Calculated properties

MoSe2, neutral Se vacancy in a sheet, 36-atom cell; hybrid DFT (HSE06) (remark: doubtful); IP 5.8 eV
karrooite (MgTi2O5) (Cmcm), (010) face, film 9.8 angstroms in thickness; DFT (PBEsol); CBM depth below vacuum 5.2 eV
BN (Fmm2), sheet, 2 layers; rev-vdW-DF2; IP 5.9 eV
In2SeS (C2/m), sheet, 1 ML; PBE0@PBE; CBM depth below vacuum 3.1 eV